compound & space group & case & functional & remark & result \\
\hline
gaseous RuH2(PF3)4⁺ & - & doublet, cation of: dihydridotetrakis(trifluorophosphine)ruthenium & ωB97X-D3(BJ) & - & lowest Hirshfeld spin population on one trifluorophosphine ligand 0.07; highest Hirshfeld spin population on one trifluorophosphine ligand 0.15 \\
interstitial oxygen in amorphous indium gallium oxide (In:Ga = 3:1) & - & charge 0, as a peroxide ion, with O bonded to In at 2.18 Å, In at 2.20 Å, In at 2.37 Å, and O bonded to Ga at 2.14 Å, In at 2.19 Å & r2SCAN & a learned potential made the glass & r(O–O) 1.452 angstrom; highest harmonic vibrational frequency of the defect atoms (host fixed) 933 cm-1; mean atoms-in-molecules (AIM) charge of that oxygen -0.70 e \\
GaN & - & point defect N$_\text{Ga}$, charge +2, Cs symmetry, local vibrational mode: the 4th highest of 7, mostly of atoms other than the defect's N, in a phonon gap & r2SCAN & - & mode localization by kinetic energy fraction on the more strongly participating of 2 N neighbors 1.41 Å from the defect's N 0.32; mode KE fraction on an N neighbour at 1.41 Å from the defect N (lower value of 2 such neighbours) 0.31; modal KE fraction (N neighbor, 1.30 Å from defect N) 0.27; kinetic energy distribution (KED) fraction for the N atom in the defect 0.02 \\
an adlayer of atomic Ru on Al-terminated RuAl(100) & - & 1.07 nm² cell & rev-vdW-DF2 & lies above a mixture of thinner and denser layers in rev-vdW-DF2; the program warned about an electronic state & work function at a coverage of 11.2 per nm² 4.90 eV; average net Bader charge on each adsorbate at 11.2 nm^-2 -0.80 e; work function at a coverage of 13.0 per nm² 5.00 eV; average net Bader charge on each adsorbate at 13.0 nm^-2 -0.66 e \\
rutile SnO$_2$ & P4$_2$/mnm, tetragonal & point defect Zr$_\text{Sn}$, neutral, 1e20 defects/cm³ & PBEsol (partly with r2SCAN force constants) + T-matrix and Boltzmann transport & the same calculation in r2SCAN missed its lab check & mean phonon-defect scattering rate τ⁻¹ at 1.5 THz from the mass perturbation V$_M$ alone 0.053 ns⁻¹; mean phonon-defect scattering rate τ⁻¹ at 2 THz from the mass perturbation V$_M$ alone 0.20 ns⁻¹; mean phonon-defect scattering rate τ⁻¹ at 3 THz from the mass perturbation V$_M$ alone 2.2 ns⁻¹; mean phonon-defect scattering rate τ⁻¹ at 4 THz from the mass perturbation V$_M$ alone 6.9 ns⁻¹; mean phonon-defect scattering rate τ⁻¹ at 6 THz from the mass perturbation V$_M$ alone 6.0 ns⁻¹; mean phonon-defect scattering rate τ⁻¹ at 8 THz from the mass perturbation V$_M$ alone 9.1 ns⁻¹ \\
the reaction CH3CHC(O)CHC* + O* → CH3CC(O)CHC* + OH* on Ru(0001) & - & - & RPBE//rev-vdW-DF2 & - & activation energy relative to the separately adsorbed reactants 1.83 eV \\
AlN(10-10), with one F on each top Al and one H on each top N & - & etch step *AlF + *N + HF(g) + H2O(g) → *AlF-F + *N-H + H2O(g) (HF splitting its H-F bond over AlF and N, with H2O as the proton's relay), 0.93 nm² cell & transition-state theory on RPBE//r2SCAN+rVV10 & not checked against measurements; the products lie above the transition state & common logarithm of the rate coefficient in s⁻¹ for crossing the barrier from the adsorbed state at 25 °C -38.7; common logarithm of the rate coefficient in s⁻¹ for crossing the barrier from the adsorbed state at 250 °C -17.6; common logarithm of the rate coefficient in s⁻¹ for crossing the barrier from the adsorbed state at 600 °C -6.4 \\
amorphous ternary oxide containing indium and zinc in a mole ratio of 5 to 1 & - & O atom (bonded to 2 In and 1 Zn; to 3 In and 1 Zn without the defect; 1.77 Å from the defect) at an O vacancy (charge +2; the missing O was bonded to 2 In and 1 Zn; nearest metals In at 1.9 Å, Zn at 2.0 Å, In at 2.2 Å, In at 3.0 Å and In at 3.2 Å) & r2SCAN & not checked against measurements; a learned potential made the glass; the structure isn't a minimum in HSE06; without the cell's charged background, about 0.2 eV higher per unit of positive charge; with the core hole its sign may differ & O 1s binding energy shift without final-state effects, relative to the O average in the defect-free film -0.23 eV; initial-state O 1s core-level binding energy shift relative to the same atom in the defect-free structure 0.27 eV \\
WC & P-6m2 & randomly placed Si atoms on W sites, 2.9 per 100 lattice sites, or 6% of the W sites & PBEsol & - & ρ$_{calc}$ 15.1 g/cm3; ΔV/V$_0$ vs. the defect-free crystal with equal site count (uncertainty ≥ 0.5 percentage points) -0.5 % \\
hydroxylated m-ZrO$_2$(-111) surface (4.5 bridging OH/nm²) & - & bis(cyclopentadienyl)dihydridomolybdenum adsorbed, 1.33 nm² cell & transition-state theory on optB88-vdW//r2SCAN+rVV10 & not checked against measurements; includes a rearrangement of the surface & Arrhenius activation energy for molecular desorption (250 °C) 0.95 eV; log10[k$_{des}$,mol (s⁻¹)] at 150 °C 5.9; log10[k$_{des}$,mol (s⁻¹)] at 250 °C 8.1; log10[k$_{des}$,mol (s⁻¹)] at 350 °C 9.6; log10[k$_{des}$,mol (s⁻¹)] at 450 °C 10.6 \\
CO adsorbed on Si-terminated C54-TiSi2(111) & - & - & r2SCAN+rVV10//rev-vdW-DF2 & the same calculation in rev-vdW-DF2 missed its lab check & energy of adsorption (negative = exothermic) -1.37 eV; formation energy E$_f$ with respect to gaseous CH$_4$, H$_2$O and H$_2$ 1.70 eV \\
a-InGaZnO (In:Ga:Zn = 5:1:3) & - & O atom (neighbours Ga at 1.84 Å (which has 5 O), In at 2.10 Å (5 O), In at 2.11 Å (5 O)), defect-free, quenched sample 4, 1 eV broadening, energy scale calibrated to ZnO's measured peak & LAK with a full core hole on r2SCAN geometries & not checked against measurements; a learned potential made the glass & O K-edge absorption cross section at the 1st of 3 peaks 0.98 Mb; O K-edge XAS peak cross-section (peak 2 of 3) 0.87 Mb; peak absorption cross section σ$_{peak}$ at the oxygen K edge (3rd peak out of 3) 0.79 Mb \\